CsCl-type RbBr (Pm-3m): calculated and measured properties

### Bulk modulus
| source | value | notes |
|---|---|---|
| PBEsol | 17 GPa | calculated |
| PET-OMAD-S (machine-learned potential) | 16.79 GPa | calculated |
| r2SCAN+rVV10 | 20 GPa | calculated |
| measured | 14.8 GPa | CsCl structure, high-pressure phase, equation-of-state fit extrapolated to zero pressure, high-pressure X-ray diffraction |